First-principles data

β-Si3N4 [P6_3/m], Al_Si-Mg_Si complex, most favourable atomic arrangement for each defect charge; DD-r²SCAN (remark: the pair may not be bound; not checked against measurements); charge-state -2 relaxation volume, Fermi level pinned to the valence band edge 14.5 Å³; relaxation volume at charge -2, Fermi level at the bottom of the conduction band 10.0 Å³
gaseous Ga(NH2)(NHtBu), name: amido(tert-butylamido)gallium; ωB97M-V//ωB97X-D3(BJ) (remark: not checked against measurements); first adiabatic ionization energy 6.11 eV
gaseous GaMe2(py), name: dimethyl(pyridine)gallium; ωB97M-V//ωB97X-D3(BJ) (remark: not checked against measurements; a ground state's spin is unsure; spin-contaminated); adiabatic electron affinity (EA_a) 0.39 eV
α-Al2O3 [R-3c], Ge on Al's site next to Y on Al's site, charge +1, atom: O with 2 Al at 1.86 to 1.91 Å, 1 Ge at 1.94 Å and 1 Y at 2.35 Å, 1.9 Å from the defect; r²SCAN ΔSCF (remark: such values missed their lab check); O 1s binding energy shift with respect to the pristine bulk 0.37 eV; O 1s BE shift due to initial-state effects, relative to the perfect lattice 0.74 eV; core-hole screening component of the oxygen 1s XPS chemical shift vs. the defect-free crystal -0.37 eV
SiH3SiHSiH3 adsorbed on Si-terminated C54-TiSi2(111) precovered with 1.7 C6H6 per nm², 1.82 nm² cell; rev-vdW-DF2 (remark: an adsorbate has partly split); shortest Si(adsorbate)–Si(surface) bond length 2.41 Å; minimum adsorbate–surface Si–Ti distance 2.64 Å; minimum adsorbate–surface H–Ti distance 1.89 Å; longest Si-H bond length in the adsorbate 1.64 Å; longest Si-Si bond length in the adsorbate 2.80 Å
a-InGaO (In:Ga = 1:5), In atom (bonded to 5 O at 2.09 to 2.20 Å), undefected host, quenched structure no. 8; r²SCAN with semicore states (remark: such values missed their lab check, which had only other elements; a learned potential made the glass; the sign means little, as η is near 1); indium-115 quadrupolar coupling C_Q 272 MHz
gaseous Me2CO, name: acetone; G0W0@ωB97X-D3(BJ)//ωB97X-D3(BJ) (remark: not checked against measurements); binding energy of the occupied level numbered 10 from the HOMO, degenerate sets counted once 23.4 eV; binding energy of the occupied level numbered 11 from the HOMO, degenerate sets counted once 24.9 eV; binding energy of the occupied level numbered 12 from the HOMO, degenerate sets counted once 32.1 eV
one CO molecule on suspended monolayer 1H-MoS2 with a single-ring hole, three Mo and three S columns in top view removed, chemisorbed; RPBE-D3(0) on r²SCAN+rVV10 geometries (remark: one such state, which may not be the lowest); total magnetic moment 2 Bohr magnetons
Mg-doped Ir Σ5 (310)[001] symmetric tilt grain boundary (fcc), solute at its minimum-energy site, area per solute 0.94 nm²; DFT (r2SCAN); minimum Mg-Ir distance from the solute 2.75 Å; atoms-in-molecules (AIM) charge of the Mg solute atom 1.65 e; V_Vor(Mg solute) 17.6 Å³
an extra V atom in amorphous Ru50Ti50, relaxed from the largest voids, mean over sites; DFT (r2SCAN) (remark: not checked against measurements; a learned potential made the glass; other atoms move most in some hops); E_sol at the TS of the minimum-barrier hop (vs. bulk V) 1.31 eV
GaSb(110) (clean surface), etch step *Ga + *SbH2 + HCl(g) → *Ga-Cl + SbH3(g) (HCl turning SbH2 into SbH3; once the site has reacted with 2 HCl), simulation cell of 1.58 nm²; r²SCAN+rVV10; outward dipole difference per cell, μ_final − μ_initial, between the surfaces after and before the step, with any gaseous product desorbed -0.21 e Å
elementary step Ru(dmpd)2* → Ru(CH3C(CH2)CHC(CH2)CH2)(dmpd)* + H* on NH-precovered Ru(10-15) (5.9 NH/nm²), 1.69 nm² cell, dmpd: 2,4-dimethylpentadienyl; r²SCAN+rVV10//rev-vdW-DF2 (remark: the same calculation in rev-vdW-DF2 missed its lab check on clean surfaces' barriers; the layer rearranges into a higher form than its reference, and a lower one may exist; the search may have missed a lower arrangement of the layer); activation barrier relative to the adsorbed reactant 0.46 eV; ETS relative to the gas-phase reactant -1.74 eV; coverage-induced shift of the transition-state energy from its clean-surface value, both relative to the gas phase 2.92 eV
α-cristobalite SiO2(101) with 4.9 single silanols per nm², reaction O-Ta(NMe2)4* + H2S → O-Ta(NMe2)3(SH)* + HNMe2 (co-reactant's ligand exchange; following O-H* + Ta(NMe2)5 → O-Ta(NMe2)4* + HNMe2; the grafted Ta is bonded to one O of the surface), 1.63 nm² cell; r²SCAN+rVV10; length of the newly formed Ta–S bond in the product 2.48 Å
bare TiN(100) + 5.6 H/nm², recoil ejection of TiH from the surface, TiH with its shared ligands kicked outward normal to the surface, its Ti bonded to 4 surface N atoms and its H atoms making 3 bonds to surface Ti, Ti 2.37 Å under the uppermost atom, 0.71 nm², 0 K; DFT (r2SCAN) (remark: not checked against measurements); energy required to fully detach neutral TiH without re-optimisation of either fragment 8.78 eV
V_O–2H complex near the a-Al2O3/β-Ga2O3(-201) interface, at a depth of 0.7 Å in amorphous Al2O3 from interface 2; hybrid DFT (HSE06) (remark: one site in one model; a lower structure may be missing; the passivant doesn't stay bonded at the defect; its depth differs with its charge; not checked against measurements); passivation reaction energy (negative if exothermic) exchanging atoms with H2 molecules (Fermi level at mid-gap of β-Ga2O3) -2.00 eV
a-GaZnO (Ga:Zn = 1:1), O atom (bonded to 4 Zn; 3.25 Å from the defect) at interstitial H (charge -1; as a hydroxyl; nearest metals Zn at 2.3 Å, Zn at 2.4 Å, Ga at 2.6 Å, Zn at 2.9 Å and Ga at 2.9 Å); DFT (r2SCAN) (remark: such values missed their lab check; a learned potential made the glass; metals trap two of the electrons; includes a lasting rearrangement of the glass); C_Q(¹⁷O) -2.86 MHz; asymmetry ηQ of the quadrupole coupling tensor 0.39
ordered Ga0.75Al0.25P [P-43m], C_i, ordered alloy; DFT (r2SCAN) (remark: the spin is unsure; a lower state may be missing); number of unpaired electrons (q = +2) 0.0; number of unpaired electrons (q = +1) 1; number of unpaired electrons (q = 0) 2; number of unpaired electrons (q = -1) 1; on-site magnetic moment of C in the +1 charge state, integrated over the PAW sphere 0.34 Bohr magnetons; on-site magnetic moment of C in the 0 charge state, integrated over the PAW sphere 0.42 Bohr magnetons
SiCl3–H bond-breaking step SiHCl3* → SiCl3* + H* on Si-terminated CoSi2(111) with 1.8 PF3 nm⁻² preadsorbed, in-plane cell area 1.12 nm²; rev-vdW-DF2 (remark: this method missed its lab check on clean surfaces' barriers; DFT didn't follow the whole path); activation barrier relative to the adsorbed reactant 0.65 eV; ETS relative to the gas-phase reactant 0.17 eV; coverage-induced shift of the transition-state energy from its clean-surface value, both relative to the gas phase -0.04 eV
H2_ads → 2 H_ads on Mo(321) ((CH3)3CN precoverage = 3.0 nm⁻²), in-plane cell area 1.67 nm²; rev-vdW-DF2 (remark: this method missed its lab check on clean surfaces' barriers; the layer has a lower arrangement that the search missed; the layer rearranges into a higher form than its reference, and a lower one may exist; the search may have missed a lower arrangement of the layer); reverse barrier referenced to the products adsorbed separately 1.52 eV; ETS relative to the gas-phase reactant -0.19 eV
monoclinic HfO2 [P21/c], Sr on Hf's site next to interstitial Li, net spin 1 μB at charge 0 and 0 μB at charge -1, in a metastable form at charge -1; hybrid DFT (HSE06) (remark: one charge is never the lowest (negative U); such values missed their lab check); effective phonon energy ħΩ in charge state 0, along the 0/-1 configuration coordinate 23 meV; lattice relaxation energy in charge state -1, starting from the relaxed structure of charge state 0 1.66 eV; Huang–Rhys factor in charge state -1, starting from the geometry of charge state 0 60; effective phonon energy ħΩ in charge state -1, along the 0/-1 configuration coordinate 24 meV; FWHM at 0 K of the luminescence from electron capture by a centre of charge 0 0.57 eV
GaN, S_N-V_N complex, net magnetization 0 μB (q = +2), 1 μB (q = +1); HISS (remark: the pair isn't bound at some charges; such values missed their lab check); FWHM at 0 K of the luminescence from hole capture by a centre of charge +1 0.41 eV
amorphous InGaZnO4 with 6.9 OH groups/nm², C atom (bonded to N and 3 C; C-N 1.47 Å, C-C 1.53 Å) of intact adsorbed SiH2(NHtBu)2, 0.43 nm⁻² coverage; HSE06 ΔSCF on r²SCAN+rVV10 geometries (remark: its lab check passed, but had no case like this; one small patch, and a learned potential made the glass; the surface is metastable, as it has a lower form; a bond of the surface opens); EB(C 1s) (adsorbate-free surface E_vac = 0, calibrated to one experimental line) 290.60 eV
dissociation of adsorbed CH3F into CH3* and F* on Al-terminated Ni2Al3(10-11); RPBE//rev-vdW-DF2 (remark: a structure isn't fully relaxed); activation barrier relative to the adsorbed reactant 0.31 eV; ETS relative to the gas-phase reactant 0.30 eV
aqueous-phase rupture of the Si–O linkage by the HF/H3O⁺ pair in gallium silicate modeled as the cluster SiF3-OGa(OH)2(H2O), extra explicit H2O: 3, etchant: 1 mol/L, preassociated, mechanism: associative; LC-ωPBE-D3(BJ)/SMD//B3LYP-D4 (remark: this method missed its lab check; includes the metal's uptake of water; the metal may hold too few waters; forms with a further bridge, which can be much lower, were left out); ΔG(separated reactants → adduct IM3) at 25 °C -63.3 kJ mol⁻¹; Gibbs free energy of the fourth transition state (Si-O bond cleavage) relative to the separated reactants at 25 °C -16.7 kJ mol⁻¹; Gibbs energy ΔG of the post-reactive complex relative to the reactants at infinite separation (25 °C) -36.4 kJ mol⁻¹